Task: estimate the BEEF-vdW, on RPBE's structures result for the (10-1) facet of zirconium tantalum carbide (Zr₅TaC₆) [C2/m, monoclinic].
Answer: adsorption energy of O by BEEF-vdW -0.25 eV

Task: estimate the BEEF-vdW, on RPBE's structures result for the (10-11) facet of palladium sulfide (Pd₃S₈) [R-3, rhombohedral].
Answer: adsorption energy of O by BEEF-vdW 1.22 eV, adsorption energy of OOH by BEEF-vdW 3.90 eV and adsorption energy of O less that of OOH by BEEF-vdW -2.68 eV

Task: estimate the BEEF-vdW, on RPBE's structures result for the (111) facet of MgPt₂Sn₃ intermetallic [Pn-3m, cubic] (slab: large).
Answer: adsorption energy of O by BEEF-vdW 0.48 eV, adsorption energy of CO by BEEF-vdW -0.47 eV and adsorption energy of O less that of CO by BEEF-vdW 0.94 eV

Task: estimate the BEEF-vdW, on RPBE's structures result for the (001) facet of RhIrCu₂ intermetallic [P4/nmm, tetragonal] (slab: large).
Answer: adsorption energy of O by BEEF-vdW 0.60 eV, adsorption energy of CO by BEEF-vdW -0.85 eV and adsorption energy of O less that of CO by BEEF-vdW 1.44 eV